Simulation summary

## reduced-density amorphous InGaZnO₄ (ρ = 5.53 g cm⁻³), O atom (neighbours In at 2.06 Å (which has 6 O), In at 2.14 Å (5 O), In at 2.16 Å (6 O), In at 2.42 Å (6 O)), sample 4, generated by quenching, no defect introduced
LAK ΔSCF on r2SCAN geometries results
remark: not checked against measurements; a learned potential made the glass
O 1s core-level binding energy shift relative to the O average in the defect-free film: -0.33 eV